Simulation summary

r²SCAN+SOC predicts that the (100) surface of CaRh2Si2 (I4/mmm) (6.1 Å film) (remark: doubtful: it includes the strain energy of another functional's geometry) has a surface formation energy of 1.78 J/m².